Si(100)-(2×1), with one H on each dimer atom, etch step (*Si)2(*SiH)Si• + SF6(g) → (*Si)2(*SiH)SiF + SF5(g) (the dangling bond taking F from SF6), 1.18 nm² cell
functional: r2SCAN+rVV10
remark: its k-points omit Γ, so the gap may be too wide
calculated gap of the thin slab with its surface states (before the step): 1.12 eV
calculated gap of the thin slab with its surface states (at the transition state): 0.80 eV
calculated gap of the thin slab with its surface states (after the step, with any gaseous product gone): 1.65 eV

Ge(111) with a monolayer of H (one on each outermost Ge atom), etch step (*Ge)SiH2Cl + H2O(g) → *GeH + SiH2Cl(OH)(g) (H2O breaking the last Si-Ge back bond), periodic slab with a lateral area of 1.25 nm²
functional: HSE06-D3(BJ)//r2SCAN+rVV10
remark: its k-points omit Γ, so the gap may be too wide
calculated gap of the thin slab with its surface states (before the step): 1.82 eV
highest occupied level of the slab (before the step, relative to vacuum): -5.01 eV
lowest unoccupied level of the slab (before the step, relative to vacuum): -3.19 eV
calculated gap of the thin slab with its surface states (at the transition state): 1.78 eV
calculated gap of the thin slab with its surface states (after the step, with any gaseous product gone): 1.82 eV
highest occupied level of the slab (after the step, with any gaseous product gone, relative to vacuum): -4.87 eV

α-cristobalite SiO₂(101) at a single-silanol coverage of 4.9 groups/nm², etch step (*NH)Si(CH3)3 + H2O(g) → *NH2 + Si(CH3)3(OH)(g) (H2O breaking the last Si-N back bond), periodic slab with a lateral area of 1.63 nm²
functional: HSE06-D3(BJ)//r2SCAN+rVV10
calculated gap of the thin slab with its surface states (before the step): 6.23 eV
highest occupied level of the slab (before the step, relative to vacuum): -7.44 eV
lowest unoccupied level of the slab (before the step, relative to vacuum): -1.21 eV
calculated gap of the thin slab with its surface states (at the transition state): 5.71 eV
calculated gap of the thin slab with its surface states (after the step, with any gaseous product gone): 6.14 eV
highest occupied level of the slab (after the step, with any gaseous product gone, relative to vacuum): -7.35 eV

β-Si3N4(0001) with 6.0 NH2 and 6.0 NH per nm², reaction N-Al(NH2)(OiPr)* + NH3 → N-Al(NH2)2* + iPrOH (co-reactant's ligand exchange; following N-H* + AlMe2(OiPr) → N-AlMe(OiPr)* + CH4 and then N-AlMe(OiPr)* + NH3 → N-Al(NH2)(OiPr)* + CH4; the grafted Al is bonded to one N and two NH2 of the surface), 1.50 nm² cell
functional: HSE06-D3(BJ)//r2SCAN+rVV10
calculated gap of the thin slab with its surface states (before the step): 4.29 eV
highest occupied level of the slab (before the step, relative to vacuum): -5.08 eV
lowest unoccupied level of the slab (before the step, relative to vacuum): -0.79 eV
calculated gap of the thin slab with its surface states (after the step, with any gaseous product gone): 4.06 eV
highest occupied level of the slab (after the step, with any gaseous product gone, relative to vacuum): -4.88 eV
lowest unoccupied level of the slab (after the step, with any gaseous product gone, relative to vacuum): -0.83 eV